DFT results

Calculations on the antipolar Pbca phase of HfO2 with In and Nb substituted on 12.5% and 12.5% of the cation sites, respectively (σ = 0, single SQS configuration, Hf24In4Nb4O64) with DFT (LDA) (remark: not checked against measurements) yield a computed band gap (counting any defect levels) of 3.04 eV.
With r²SCAN+rVV10, we obtain for an O atom (in C5H13AlO; bonded to C and Al, and to Si of the surface) of reacted AlMe2(OiPr) (inserted into a surface Si-O bond) on dehydrated a-SiO2 surface carrying free OH groups (1.4 per nm²) alongside strained, exposed Si atoms (areal coverage of 0.69 per square nanometer) (remark: one small patch, and a learned potential made the glass; the surface is metastable, as it has a lower form; other products may be lower) a bond length O-C of 1.49 Å, a bond length O-Al of 1.97 Å, a bond length O-Si (to the surface) of 1.67 Å and a height above the adsorbate-free surface's top heavy atom of 0.0 Å.
Calculations on interstitial N at the metastable form of the coincidence interface of Al-terminated θ-CuAl2(001) with N-terminated WC-type TaN(0001) (1.08 nm² of interface per solute atom, surface cell ratio 3:15, relative rotation 15°, residual TaN strain 0.1% / -3.7%) with DFT-PBEsol (remark: the same calculation in r2SCAN missed its lab check; an idealized interface, with no sites tried inside the TaN; the clean interface may be only metastable; a lower structure may exist; the fracture surfaces are metastable; the conductor would break within itself first) yield a Rice-Wang change in the work of separation per solute atom (negative if embrittling) (solute on the TaN fracture surface) of 2.46 eV.
Calculations on the Ge(OSiH3)(SiH3)2-SiH3 + H2O2 reaction in water (Ge–Si bond oxidation, cluster model of SiGe under native oxide) (with 3 more explicit water molecules and 1 mol dm⁻³ etchant, oxidation in more than one step, not the most favourable route found) with ωB97M-V/SMD//B3LYP-D4 (remark: this method missed its lab check; ωB97M-V's barriers for Ge and SiGe are far above those from measured etch rates) yield a Gibbs energy barrier at 25 °C (largest rise from the reactants or any minimum reached first) of 105.0 kJ/mol.
With RPBE at r²SCAN's lattice, we obtain for N on O's site next to P on Si's site in HfSiO4 [I41/amd] (charge -2, Cs symmetry, local vibrational mode: the highest of 3, mainly a stretch of P-N) (remark: its lab check passed, but had no case like this; may lie within the host's longitudinal optical band) a harmonic wavenumber of 1162 cm-1.
With PBE0-D3(BJ)//ωB97X-D3(BJ), we obtain for the dissociative (e,2e) reaction of gas-phase YCl2(SH) leading to neutral YCl(SH) and the Cl⁺ ion (remark: not checked against measurements) a thermochemical threshold energy at 0 K of 18.27 eV.
With RPBE//rev-vdW-DF2, we obtain for SiCl2 adsorbed on silicon-terminated C54-TiSi2(111) after deposition of 17.6 at./nm² of silicon (1.36 nm² surface supercell) (remark: the same calculation in rev-vdW-DF2 missed its lab check on clean surfaces; the surface itself rearranges; the layer rearranges into a lower form than its reference; the layer has a lower arrangement that the search missed; the search may have missed a lower arrangement of the layer) an adsorption energy (negative if bound) of -2.29 eV and a change in adsorption energy from the clean surface (positive if weaker) of -1.02 eV.
With rev-vdW-DF2//r²SCAN+rVV10, we obtain for the reaction O-H* + PH3 → O-PH2* + H2 on amorphous Si2N2O substrate exposing 1.7 NH2, 3.4 OH and 3.4 NH sites per square nanometer (1.18 nm² surface unit cell) (remark: not checked against measurements; its edge-sharing tetrahedra may be unusually reactive; one patch of a glass that a learned potential made; the gaseous product is hardly bound there; the slab has a lower form) a reaction energy (from the separated reactants to the adsorbed products) of 0.26 eV.